Calculated properties

With LDA, we obtain for few-layer MoS2 (N = 4) stacked as AbA–BaB–AcA–CaC (stacking listed bottom to top, anions in uppercase) (remark: not checked against measurements) an interlayer spacing between layers 1 and 2 from the bottom (nearest atomic planes) of 2.925 Å, an interlayer spacing between layers 2 and 3 from the bottom (nearest atomic planes) of 2.897 Å and an interlayer spacing between layers 3 and 4 from the bottom (nearest atomic planes) of 2.924 Å.